Computed values

| Compound | Symmetry | System | Functional | Remark | Vacuum work function [eV] |
|---|---|---|---|---|---|
| Sc4Au3Sn | R-3m | (10-10) surface, 6.9 Å film | MS1 | - | 3.47 |
| Ag8Sb | I4/mmm, No. 139 | (100) facet, slab thickness = 8.7 Å | DFT-LDA | doubtful | 4.49 |
| SnAu | Pm-3m, No. 221 | (110) facet, slab thickness = 14.8 Å | DFT-LDA | - | 4.61 |
| Pd2Zn5 | - | slab model of the (100) surface, ca. 13 Å thick, outermost zinc exchanged for magnesium | r²SCAN | - | 4.02 |